Relaxed structures from a DFT study of these cases:
- W in place of one Ti atom 1.0 Å below the Si-terminated C49-TiSi2(021) surface; axes a < c < b
- W in place of one Ti atom 1.3 Å below the Si-terminated C49-TiSi2(021) surface; axes a < c < b
- W in place of one Ti atom 4.2 Å below the Si-terminated C49-TiSi2(021) surface; axes a < c < b
- W in place of one Ti atom 4.5 Å below the Si-terminated C49-TiSi2(021) surface; axes a < c < b

They can include metastable forms, forms that only their symmetry keeps from distorting, and reference structures, such as a clean host or a free molecule. Many lattices were held, and may come from another functional. Learned potentials proposed many of the starting structures, and made any amorphous part.

A slab (48 Si, 23 Ti and 1 W atoms), relaxed in rev-vdW-DF2 with the first 24 atoms held:
72
Lattice="9.3262 0 0 -3.2944 8.7249 0 0 0 25.3" pbc="T T F"
Si 5.663 0.383 5.5
Si 7.674 3.291 5.5
Si 0.358 6.2 5.5
Si 3.088 2.163 5.871
Si 5.099 5.072 5.871
Si -2.217 7.98 5.871
Ti 8.273 0.728 6.526
Ti 0.958 3.636 6.526
Ti 2.968 6.545 6.526
Ti 5.544 2.615 6.798
Ti -1.771 5.523 6.798
Ti 0.239 8.431 6.798
Si 1.403 1.179 7.454
Si 3.414 4.087 7.454
Si 5.425 6.996 7.454
Si 6.144 0.051 7.824
Si 8.154 2.959 7.824
Si 0.839 5.868 7.824
Si 4.296 1.328 8.66
Si 6.307 4.237 8.66
Si -1.009 7.145 8.66
Si 9.037 0.2 9.031
Si 1.721 3.109 9.031
Si 3.732 6.017 9.031
Ti 6.915 1.668 9.704
Ti -0.4 4.575 9.704
Ti 1.609 7.483 9.704
Ti 2.175 0.646 10.01
Ti 4.185 3.554 10.01
Ti 6.195 6.463 10.008
Si 0.053 2.115 10.63
Si 2.061 5.02 10.63
Si 4.07 7.932 10.625
Si 4.772 1 10.982
Si 6.789 3.906 10.986
Si -0.53 6.811 10.986
Si 2.958 2.253 11.889
Si 4.967 5.162 11.878
Si -2.348 8.071 11.878
Si 7.673 1.151 12.217
Si 0.357 4.051 12.222
Si 2.36 6.956 12.217
Ti 5.543 2.621 12.839
Ti -1.763 5.517 12.844
Ti 0.233 8.43 12.839
Ti 0.81 1.586 13.149
Ti 2.824 4.499 13.149
Ti 4.836 7.403 13.126
Si 5.973 0.169 13.746
Si 8.008 3.067 13.812
Si 0.686 5.967 13.812
Si 3.499 1.88 14.243
Si 5.512 4.803 14.233
Si -1.819 7.688 14.233
Si 8.947 0.257 14.999
Si 1.63 3.171 15.003
Si 3.647 6.08 14.999
Si 6.27 2.143 15.448
Si 0.937 7.919 15.448
Si -1.036 5.015 15.494
Ti 6.134 6.506 16.041
Ti 2.101 0.673 16.06
Ti 4.134 3.614 16.06
W 3.45 8.361 16.056
Ti -0.561 2.5 16.256
Ti 1.484 5.459 16.256
Si 4.735 1.025 17.02
Si 6.693 3.957 17.038
Si -0.611 6.882 17.038
Si 1.801 3.053 17.322
Si 9.014 0.079 17.354
Si 3.838 6.081 17.354

A slab (48 Si, 23 Ti and 1 W atoms), relaxed in rev-vdW-DF2 with the first 24 atoms held:
72
Lattice="9.3262 0 0 -3.2944 8.7249 0 0 0 25.3" pbc="T T F"
Si 5.663 0.383 5.5
Si 7.674 3.291 5.5
Si 0.358 6.2 5.5
Si 3.088 2.163 5.871
Si 5.099 5.072 5.871
Si -2.217 7.98 5.871
Ti 8.273 0.728 6.526
Ti 0.958 3.636 6.526
Ti 2.968 6.545 6.526
Ti 5.544 2.615 6.798
Ti -1.771 5.523 6.798
Ti 0.239 8.431 6.798
Si 1.403 1.179 7.454
Si 3.414 4.087 7.454
Si 5.425 6.996 7.454
Si 6.144 0.051 7.824
Si 8.154 2.959 7.824
Si 0.839 5.868 7.824
Si 4.296 1.328 8.66
Si 6.307 4.237 8.66
Si -1.009 7.145 8.66
Si 9.037 0.2 9.031
Si 1.721 3.109 9.031
Si 3.732 6.017 9.031
Ti 6.915 1.668 9.707
Ti -0.399 4.574 9.705
Ti 1.609 7.483 9.707
Ti 2.175 0.647 10.007
Ti 4.184 3.553 10.007
Ti 6.195 6.463 10.003
Si 0.046 2.117 10.636
Si 2.057 5.025 10.636
Si 4.064 7.936 10.626
Si 4.774 0.998 10.987
Si 6.789 3.908 10.988
Si -0.531 6.81 10.988
Si 2.955 2.255 11.879
Si 4.959 5.174 11.855
Si -2.363 8.075 11.855
Si 7.668 1.143 12.227
Si 0.355 4.053 12.232
Si 2.366 6.964 12.227
Ti 5.552 2.608 12.844
Ti 0.248 8.426 12.844
Ti -1.765 5.519 12.851
Ti 0.814 1.579 13.144
Ti 2.831 4.497 13.144
Ti 4.828 7.408 13.148
Si 5.978 0.166 13.829
Si 8.001 3.064 13.834
Si 0.687 5.974 13.834
Si 3.492 1.884 14.223
Si 5.468 4.786 14.175
Si -1.819 7.735 14.175
Si 8.921 0.279 14.996
Si 1.623 3.176 15.002
Si 3.617 6.097 14.996
Si 6.271 2.121 15.496
Si -1.007 4.994 15.494
Si 0.957 7.925 15.495
W 6.191 6.466 15.889
Ti 2.108 0.676 16.01
Ti 4.132 3.606 16.01
Ti 3.486 8.336 16.239
Ti -0.539 2.509 16.29
Ti 1.484 5.434 16.291
Si 4.673 1.067 17.043
Si 6.643 4.044 17.054
Si -0.71 6.898 17.054
Si 1.849 3.02 17.313
Si 3.988 5.949 17.318
Si 5.897 8.71 17.318

A slab (48 Si, 23 Ti and 1 W atoms), relaxed in rev-vdW-DF2 with the first 24 atoms held:
72
Lattice="9.3262 0 0 -3.2944 8.7249 0 0 0 25.3" pbc="T T F"
Si 5.663 0.383 5.5
Si 7.674 3.291 5.5
Si 0.358 6.2 5.5
Si 3.088 2.163 5.871
Si 5.099 5.072 5.871
Si -2.217 7.98 5.871
Ti 8.273 0.728 6.526
Ti 0.958 3.636 6.526
Ti 2.968 6.545 6.526
Ti 5.544 2.615 6.798
Ti -1.771 5.523 6.798
Ti 0.239 8.431 6.798
Si 1.403 1.179 7.454
Si 3.414 4.087 7.454
Si 5.425 6.996 7.454
Si 6.144 0.051 7.824
Si 8.154 2.959 7.824
Si 0.839 5.868 7.824
Si 4.296 1.328 8.66
Si 6.307 4.237 8.66
Si -1.009 7.145 8.66
Si 9.037 0.2 9.031
Si 1.721 3.109 9.031
Si 3.732 6.017 9.031
Ti 6.913 1.668 9.705
Ti -0.396 4.572 9.7
Ti 1.609 7.485 9.705
Ti 2.165 0.642 10.014
Ti 4.185 3.564 10.014
Ti 6.192 6.465 10.021
Si 0.049 2.113 10.626
Si 2.061 5.025 10.626
Si 4.054 7.943 10.605
Si 4.77 1.001 10.98
Si 6.794 3.91 10.982
Si -0.531 6.804 10.982
Si 2.949 2.26 11.864
Si 4.988 5.153 11.905
Si -2.332 8.055 11.905
Si 7.663 1.161 12.211
Si 0.364 4.047 12.219
Si 2.347 6.963 12.211
Ti 5.552 2.611 12.831
Ti 0.246 8.425 12.831
Ti -1.762 5.517 12.85
Ti 0.81 1.587 13.128
Ti 2.823 4.499 13.128
W 4.787 7.436 13.099
Si 5.967 0.173 13.808
Si 8.016 3.058 13.817
Si 0.697 5.962 13.817
Si 3.484 1.89 14.201
Si 5.58 4.727 14.263
Si -1.724 7.652 14.263
Si 8.983 0.231 14.975
Si 1.624 3.176 14.98
Si 3.684 6.057 14.975
Si 6.278 2.102 15.481
Si -1.014 5 15.509
Si 0.979 7.927 15.481
Ti 2.113 0.688 16.002
Ti 4.124 3.597 16.001
Ti 6.155 6.491 16.003
Ti -0.537 2.49 16.237
Ti 1.502 5.44 16.237
Ti 3.484 8.337 16.216
Si 4.685 1.061 17.046
Si 6.696 3.958 17.052
Si -0.61 6.879 17.052
Si 9.136 0.098 17.3
Si 1.839 3.027 17.302
Si 3.863 5.96 17.3

A slab (48 Si, 23 Ti and 1 W atoms), relaxed in rev-vdW-DF2 with the first 24 atoms held:
72
Lattice="9.3262 0 0 -3.2944 8.7249 0 0 0 25.3" pbc="T T F"
Si 5.663 0.383 5.5
Si 7.674 3.291 5.5
Si 0.358 6.2 5.5
Si 3.088 2.163 5.871
Si 5.099 5.072 5.871
Si -2.217 7.98 5.871
Ti 8.273 0.728 6.526
Ti 0.958 3.636 6.526
Ti 2.968 6.545 6.526
Ti 5.544 2.615 6.798
Ti -1.771 5.523 6.798
Ti 0.239 8.431 6.798
Si 1.403 1.179 7.454
Si 3.414 4.087 7.454
Si 5.425 6.996 7.454
Si 6.144 0.051 7.824
Si 8.154 2.959 7.824
Si 0.839 5.868 7.824
Si 4.296 1.328 8.66
Si 6.307 4.237 8.66
Si -1.009 7.145 8.66
Si 9.037 0.2 9.031
Si 1.721 3.109 9.031
Si 3.732 6.017 9.031
Ti 6.911 1.663 9.707
Ti -0.399 4.58 9.707
Ti 1.609 7.484 9.714
Ti 2.175 0.645 10.022
Ti 4.187 3.55 10.012
Ti 6.2 6.462 10.012
Si 0.04 2.122 10.626
Si 2.054 5.025 10.632
Si 4.067 7.936 10.632
Si 4.767 1.005 10.984
Si 6.791 3.901 10.989
Si -0.54 6.818 10.984
Si 2.926 2.277 11.851
Si 4.977 5.156 11.884
Si -2.381 8.091 11.851
Si 7.668 1.149 12.222
Si 0.35 4.053 12.222
Si 2.394 6.941 12.224
Ti 5.548 2.601 12.843
Ti -1.757 5.524 12.843
W 0.29 8.396 12.857
Ti 0.813 1.587 13.122
Ti 2.821 4.493 13.137
Ti 4.836 7.407 13.137
Si 6.014 0.154 13.827
Si 7.996 3.069 13.819
Si 0.696 5.952 13.827
Si 3.476 1.894 14.195
Si 5.52 4.781 14.221
Si -1.828 7.712 14.195
Si 8.94 0.276 14.988
Si 1.616 3.172 14.989
Si 3.654 6.07 14.992
Si 6.271 2.11 15.49
Si -1.043 5.022 15.49
Si 0.978 7.92 15.492
Ti 2.105 0.694 15.993
Ti 4.121 3.586 16
Ti 6.143 6.511 16
Ti -0.546 2.526 16.258
Ti 1.478 5.433 16.25
Ti 3.482 8.332 16.25
Si 4.67 1.064 17.033
Si 6.683 3.977 17.048
Si -0.63 6.889 17.033
Si 9.157 0.122 17.307
Si 1.836 3.023 17.307
Si 3.855 5.931 17.312
